- In2B2N2AsP (Pm, No. 6): PBEsol ΔE_mix vs. P3m1 InBNP and P3m1 InBNAs -0.175 meV per atom
- In4B4N4AsP3 (P3m1): PBEsol ΔE_mix vs. P3m1 InBNP and P3m1 InBNAs -0.051 meV per atom